- triclinic bismuth nickel oxide: r²SCAN+U bulk modulus 126 GPa
- perovskite calcium ferrate(IV) (#62): r²SCAN+U bulk modulus 171 GPa
- TiSnF6 (#1): r2SCAN bulk modulus 18 GPa
- ZrTi4Sn3O16 (#7): r2SCAN bulk modulus 187 GPa
- MgMnGe3O8 (P63mc): r²SCAN+U bulk modulus 162 GPa
- LiPr4Ga12 (Im-3m): r2SCAN bulk modulus 65 GPa
- K5Fe8S10 (#87): r2SCAN bulk modulus 39 GPa
- Sm3ThP4 (#65): r2SCAN bulk modulus 95 GPa
- LiInTi2O6 (#26): r2SCAN bulk modulus 170 GPa
- Hf2TaBe2Ge2 (#71): r2SCAN bulk modulus 161 GPa
- Mo2Tc (#164): r²SCAN+rVV10 bulk modulus 292 GPa
- tungstic oxide (WO3) (#14): r²SCAN+U bulk modulus 47 GPa
- TaFe2Ru9Ga6 (P-31m): r2SCAN bulk modulus 234 GPa
- magnesium telluride (MgTe) (#58): r²SCAN+rVV10 bulk modulus 23 GPa
- Cs2ZrTe3 (#63): r2SCAN bulk modulus 15 GPa
- Sc3BiSb2 (#194): r2SCAN bulk modulus 68 GPa
- Ba4Al4Ge3Si (P63/mmc): r²SCAN+rVV10 bulk modulus 51 GPa
- InWO4 (#65): r²SCAN+U bulk modulus 214 GPa
- K2Ba6Pt3 (#164): r²SCAN+rVV10 bulk modulus 11 GPa
- LaCuO2 (#194): r²SCAN+U bulk modulus 107 GPa [experiment: LaCuO2 (delafossite, R-3m): bulk modulus 154 GPa (powder, 298 K, 3rd-order Birch-Murnaghan fit, high-pressure XRD)]
- ZrAl3C3 (#194): PBEsol bulk modulus 191 GPa
- K4Cu2O3 (#2): r²SCAN+U bulk modulus 29 GPa
- trinickel nitride (Ni3N) (#167): PBEsol bulk modulus 206 GPa
- PbSn2PoTe2 (#62): r²SCAN+rVV10 bulk modulus 25 GPa
- AgBiOS (#129): r²SCAN+rVV10 bulk modulus 92 GPa
- Ti4C3 (#12): r2SCAN bulk modulus 198 GPa
- (ClF4)(BF4) (#38): r²SCAN+rVV10 bulk modulus 20 GPa
- LaWB4 (#65): r2SCAN bulk modulus 198 GPa
- glaserite-type Cs3NaMo2O8: r²SCAN+rVV10 bulk modulus 31 GPa
- BaNi4O8 (#166): r²SCAN+U bulk modulus 98 GPa
- Li2NiO2 (#164): r2SCAN bulk modulus 130 GPa
- boron nitride (BN) (#186): r2SCAN bulk modulus 178 GPa [experiment: BN (4-coordinate): bulk modulus 369 GPa]